Simulation summary

Formula; Space group; System; Functional; Remark; Result
adsorbed CO on β-Si3N4(0001) with surface densities of 6.0 nm⁻² OH and 6.0 nm⁻² NH; -; molecular adsorption, coverage 0.67 nm⁻²; r²SCAN+rVV10; "not checked against measurements; the surface is metastable, as it has a lower form"; E_ads (negative for stable adsorption) -0.19 eV
SiF2 adsorbed on Si(100)-(2×1), with one Cl on each dimer atom; -; coverage 0.85 per nm², intact; r²SCAN+rVV10; at best metastable, as a reacted form is lower in r2SCAN+rVV10; "adsorbate net charge from Bader analysis -0.01 e; vacuum energy level shift on adsorption 0.22 eV"
gaseous Al(CH3CH(CH2)CH3)2(hfac); -; 10 Pa in 100 Pa of N2, hfac: hexafluoroacetylacetonate; unimolecular rate theory on ωB97M(2)//PBE0-D3(BJ); "the same calculation in ωB97M-V missed its lab check on main-group rates; faster routes may be missing"; "log10(k_max / s⁻¹) for total one-step unimolecular decomposition at 100 °C, with k_max an upper bound -13.4; log10(k_max / s⁻¹) for total one-step unimolecular decomposition at 200 °C, with k_max an upper bound -6.2; log10(k_max / s⁻¹) for total one-step unimolecular decomposition at 300 °C, with k_max an upper bound -1.4; log10(k_max / s⁻¹) for total one-step unimolecular decomposition at 400 °C, with k_max an upper bound 1.9; temperature at which the upper bound on the total single-step unimolecular decomposition rate constant reaches 0.01 s⁻¹ 285 °C"
CH* on C-precovered Ir(111), 3.9 C nm⁻²; -; cell cross-section 1.03 nm^2; rev-vdW-DF2; the search may have missed a lower arrangement of the layer; "q_ads (Bader) -0.27 e; ΔΦ_ads -0.23 eV; highest harmonic wavenumber of the adsorbate 3033 cm-1"
the reaction Ru(PF3)5(g) + 5 (CH3)3CNH2(g) → Ru(s) + 5 CH3CCH(g) + 5 HCN(g) + 5 PH3(g) + 15 HF(g); -; -; rev-vdW-DF2; this method missed its lab check, putting depositions too far uphill; "electronic energy change of the reaction, ΔE 36.53 eV; Gibbs reaction energy at 200 °C, all gases at 1 bar each 15.66 eV; Gibbs reaction energy at 300 °C, all gases at 1 bar each 11.93 eV; Gibbs reaction energy at 400 °C, all gases at 1 bar each 8.21 eV"
substitutional N at the Ti site 1.1 Å below the Si/Ti-terminated Ti5Si3(0001) surface; -; N does not stay on-site when relaxed; r²SCAN+rVV10 on rescaled rev-vdW-DF2 geometries; "the same calculation in rev-vdW-DF2 missed its lab check on pure metals; the slab may have a lower magnetic state; not fully relaxed; a whole plane shifted sideways, so it may depend on the slab's size"; "E_subst for N replacing Ti, with μ(N) = E(NH3, gas) − (3/2)E(H2, gas) and μ(Ti) = E(solid Ti) per atom 2.60 eV; solute segregation energy (zero at the corresponding site 3.8 Å deep, negative where this site is more stable) -1.04 eV"
O vacancy near the monoclinic-HfO2(001)/amorphous-SiO2 interface; -; 1.5 Å from interface 1 in m-HfO2; r2SCAN; "one site in one model; one charge is only metastable; the same calculation in HSE06 missed its lab check"; "E_t − E_V (0/-1, m-HfO2) 4.62 eV; E_t − E_V (-1/-2, m-HfO2) 5.03 eV"
anatase TiO2 with 2 Lu for Ti and 1 O vacancy in 8 formula units; -; lowest arrangement found, stress-free, space group P1; PBEsol; "not checked against measurements; the anatase cell is probably only metastable; the anatase cell is partly reconstructed"; "minimum Γ-point optical phonon wavenumber (23-atom cell, without LO/TO splitting) 63 cm-1; maximum zone-center optical frequency ω_max for the 23-atom cell excluding LO-TO splitting 927 cm-1"
electron-impact dissociative attachment of MoO2H gas forming Mo(O)H and O⁻; -; -; PBE0-D3(BJ)//ωB97X-D3(BJ); not checked against measurements; thermodynamic threshold (T = 0 K) 4.88 eV
OH-terminated amorphous Ta2O5 (4.7 OH nm⁻²); -; "reaction [C6H6N]* + Ru(tmm)(CO)3 → [C6H6N]Ru(tmm)(CO)2* + CO (Ru(tmm)(CO)3 = tricarbonyl(trimethylenemethane)ruthenium) at a full inhibitor layer of aniline (bound by aniline + OH* → C6H6N* + H2O; 3.9 per nm²), A = 1.27 nm², P = 10 Pa"; transition-state theory on r²SCAN+rVV10; "not checked against measurements; one patch of a glass that a learned potential made; the slab has a lower form; with estimated vibrations"; "log10 of the site-normalised net rate (s⁻¹) at 150 °C, parallel reactions not considered -24.2; log10 of the site-normalised net rate (s⁻¹) at 250 °C, parallel reactions not considered -19.8; log10 of the site-normalised net rate (s⁻¹) at 350 °C, parallel reactions not considered -16.7"
HfCp2Me2 adsorbed on hydroxylated anatase TiO2(001), with 4.7 terminal OH per nm²; -; molecular adsorption, coverage 0.78 nm⁻²; r²SCAN+rVV10; the real surface's reconstruction is left out; "surface deformation energy 0.03 eV; deformation energy of the adsorbate 0.05 eV; adsorbate-surface interaction energy relative to the deformed fragments -0.89 eV; E_c^nl contribution to E_ads -0.51 eV"
gaseous YCp2⁺; -; singlet, cation of: bis(cyclopentadienyl)yttrium; ωB97X-D3(BJ); -; "Hirshfeld charge on Y 0.88 e; sum of Hirshfeld atomic charges over each C5H5 ligand 0.06 e"
α-cristobalite SiO2(101) with 4.9 single silanols per nm²; -; "band of the bend of OH bonded to Si (mixed with the motion of the slab's own bonds; Si-O stretch of OH bonded to Si; the 3rd highest in wavenumber of 3 such; one mode per cell) at the reacting site after the step Mo(CO)6 → Mo(CO)5* + CO, 1.6 nm² cell"; PBEsol; "not checked against measurements; the product may have lower forms; less sure, as it couples to atoms that were held; rough, from few k-points"; in-plane IR intensity per cell (x + y) 510 km/mol
the reaction (EtCp)* → cyclo[C(CHCH3)CHCHCHCH]* + H* on Mo(110); -; -; optB88-vdW//rev-vdW-DF2; the same calculation in rev-vdW-DF2 missed its lab check; activation energy from the adsorbed reactant 0.17 eV
conversion of adsorbed Rh(CH3)(CO)2 and adsorbed hydrogen into adsorbed Rh(CO)2 and adsorbed CH4 on Rh(211); -; -; harmonic transition-state theory on r²SCAN+rVV10//rev-vdW-DF2; "the same calculation in rev-vdW-DF2 missed its lab check on barriers; the slab's lower magnetic state isn't used"; "log10(k_f/s⁻¹) at 200 °C, per site at unit coverages 3.7; log10(k_f/s⁻¹) at 300 °C, per site at unit coverages 5.4; log10(k_f/s⁻¹) at 400 °C, per site at unit coverages 6.6; log10(k_rev/s⁻¹) at 300 °C, per site at unit coverages 5.5"
the 180° domain wall on (10-10) in wurtzite Al0.583Ga0.417N; -; the zigzag inversion boundary IDB*, one random arrangement of 216 sites; r²SCAN+rVV10; -; "Al mean bond length (domain interior) 1.891 Å; Ga mean bond length (domain interior) 1.943 Å; mean Al bond length at the domain wall 1.886 Å; mean Ga bond length at the domain wall 1.936 Å"
NiSi; Pnma; Ni vacancy; RPBE + dilute-defect thermodynamics; not checked against measurements; effective defect formation energy in the stoichiometric compound at low temperature 1.26 eV
the reaction Ti(CH3CH(CH3)O)4(NH3)* → Ti(CH3CH(CH3)OH)(CH3CH(CH3)O)3(NH2)* on N/Ti-terminated TiN(100); -; -; rev-vdW-DF2; this method puts whole depositions too far uphill; Δ_rE for separately adsorbed species 0.60 eV
polar orthorhombic (Pca21) HfO2; -; (111) film at 0% biaxial strain, uniform polarization reversal with the polar and spacer layers swapping roles; LDA; "not checked against measurements; another path to the same state is lower"; ferroelectric switching barrier 116.8 meV per formula unit
a-InGaZnO4; -; "Ga atom (bonded to 4 O; 3.15 Å from the defect) at interstitial H (charge +1; as a hydroxyl; nearest metals Zn at 2.5 Å, Zn at 2.5 Å, In at 2.6 Å, Zn at 2.7 Å and Ga at 3.1 Å)"; HSE06 on r²SCAN geometries; "such values missed their lab check; a learned potential made the glass; includes a lasting rearrangement of the glass"; ⁷¹Ga C_Q 19.0 MHz
gas-phase oxidative addition WCp2 + SiH2Cl2 → WH(SiHCl2)Cp2; -; -; transition-state theory with Eckart tunneling on r²SCAN-D4//ωB97X-D3(BJ); "the same calculation in ωB97M-V missed its lab check on rates; part of the path wasn't followed, so the barrier may be higher; needs a change of spin, so may be far slower; overstated, as the saddle lies below the reactants; may be far slower at low pressure; strong spin-orbit coupling is left out"; "log10(k_∞/cm³ molecule⁻¹ s⁻¹) at 100 °C on the triplet surface -14.5; log10(k_∞/cm³ molecule⁻¹ s⁻¹) at 200 °C on the triplet surface -14.7; log10(k_∞/cm³ molecule⁻¹ s⁻¹) at 300 °C on the triplet surface -14.8; log10(k_∞/cm³ molecule⁻¹ s⁻¹) at 400 °C on the triplet surface -14.8"
fluorinated bixbyite In2O3(111), with 3.4 F per nm²; -; ligand transfer F* + Si(CH3)4 → CH3* + SiF(CH3)3, which hands CH3 to a top In atom (originally bonded to 3 O and 3 F), 1.78 nm² cell; r²SCAN+rVV10; not checked against measurements; "adsorption energy E_ads prior to reaction, with negative values for exothermic adsorption -0.39 eV; E_rxn, isolated reactants to isolated products 0.39 eV; energy of the adsorbed product state with respect to the separated reactants -0.30 eV; E_des(product) 0.69 eV"
porous low-k organosilicate glass (SiCOH) with two methyl groups per three Si atoms (simulated as Si27C18O45H54); -; one Ar atom, lowest-energy interstitial site of one cell, centre 2.83 Å from the nearest pristine host atom, shortest contact with the host Ar···H 2.98 Å; r²SCAN+rVV10; "not checked against measurements; the glass is a bond-switching model"; "solution energy E_sol (gas-phase reference, negative = bound) -0.19 eV; zero-point energy (ZPE) contribution to the energy of solution 0.01 eV"
AlN(10-10) slab with a single H adsorbed on every top-layer N and a single NH2 on every top-layer Al; -; band of the antisymmetric N-H stretch of hydrogen-bonded NH2 bonded to Al (one mode per cell) at the reacting site after the step N-H* + Hf(NMe2)4 → N-Hf(NMe2)3* + HNMe2, supercell cross-section 0.9 nm²; rev-vdW-DF2; the product may have lower forms; mean bond distance of the stretching bonds 1.024 Å